Calculated properties

crystal, symmetry, method, result
B2Fe2Y, "I4/mmm, no. 139", PBEsol, mass density 6.23 g/cm^3; energy above the convex hull of competing phases 4 meV atom⁻¹; electronic DOS g(EF) 0.59 per eV per atom
Rh3SbTe5, "Pnma, no. 62", r2SCAN+rVV10, mass density 8.40 g/cm^3; energy above the convex hull of competing phases 8 meV atom⁻¹; atomization energy per atom 4.14 eV atom⁻¹; electronic DOS g(EF) 0.28 per eV per atom
HfO6V4, "C2, no. 5", r2SCAN+U, highest magnetic moment on any atom 2.13 Bohr magnetons; magnetic polarization J 0.00 T; energetic preference for ferromagnetism over the lowest-lying alternative ordering -269 meV per magnetic atom
As2O5, C2/c, r2SCAN+U, net spin moment 0.00 μB/atom
Al2O7Si2, "P-1, no. 2", r²SCAN, average volume per atom 8.2 Å3/atom
Co2PtS3, "P-4m2, no. 115", r2SCAN+rVV10, average volume per atom 17.8 Å3/atom
Ba2NiPdO5, P1, r2SCAN+U, computed Eg (direct) 1.02 eV
BaCuSi2O6, I41/acd, r²SCAN, mass density 4.18 g/cm^3; energy above the convex hull of competing phases -1 meV atom⁻¹; atomization energy per atom 5.93 eV atom⁻¹